Calculated properties

adsorbate-free W(110), reaction Cl* + H* → HCl (ligand's removal by adsorbed hydrogen; following HCl → Cl* + H*), 1.13 nm² surface cell / r2SCAN+rVV10 / net charge of the reacting Cl atom from Bader analysis of the transition state: -0.35 e / net charge of the reacting H atom from Bader analysis of the transition state: 0.32 e
amorphous indium gallium zinc oxide with an atomic ratio of In:Ga:Zn = 1:1:2, O atom (bonded to 1 Ga and 3 Zn at 1.95 to 2.01 Å), no defects, quench #1 / LAK on r2SCAN geometries (remark: such values missed their lab check; a learned potential made the glass) / C_Q(¹⁷O): 2.35 MHz